Computed values

Calculations on La5CoAg (space group C2/c) with DFT (r2SCAN) yield an average QTAIM atomic volume of La of 30.4 Å³, an average QTAIM atomic volume of Co of 25.6 Å³ and an average QTAIM atomic volume of Ag of 35.7 Å³.